[transition-state theory on HSE06-D3(BJ)//r2SCAN+rVV10] dehydrated a-SiO2 (1.4 free OH nm⁻², strained and exposed Si), reaction Ru(tmm)(CO)3 → Ru(tmm)(CO)2* + CO (Ru(tmm)(CO)3 = tricarbonyl(trimethylenemethane)ruthenium) at a full inhibitor layer of aniline (bound by aniline → C6H6N* + H*; 1.4 per nm²), 10 Pa gas pressure, 1.45 nm² cell (remark: not checked against measurements; an unconfirmed saddle; one patch of a glass that a learned potential made; the slab has a lower form; with estimated vibrations): log10 of the site-normalised net rate (s⁻¹) at 150 °C, parallel reactions not considered = -15.4, log10 of the site-normalised net rate (s⁻¹) at 250 °C, parallel reactions not considered = -12.6, log10 of the site-normalised net rate (s⁻¹) at 350 °C, parallel reactions not considered = -10.8